DFT results

K4Br3Cl (Im-3m)
functional: DFT-PBEsol
B0: 19 GPa